Calculated properties

Crystal	Space group	Functional	Result
Tl$_2$CdUBr$_8$	P2/m, No. 10	r2SCAN+U	number of electrons in occupied 5f states per U atom 2.8; occupied U 5f band centre relative to the VBM -0.78 eV; number of electrons in occupied 4p states per Br atom 5.4; occupied Br 4p band centre relative to the VBM -1.76 eV
Ca3Ag2Zn	Cmmm	r²SCAN	average partial charge on calcium by Bader partitioning 1.32 e; average partial charge on silver by Bader partitioning -1.35 e; average partial charge on zinc by Bader partitioning -1.26 e
Ca$_3$PtAu$_3$	C2/m, No. 12	r²SCAN	DOS(E$_F$) (with SOC) 0.34 per eV per atom
Fr$_3$PaF$_8$	I4/mmm, No. 139	HSE	calculated electronic band gap 6.71 eV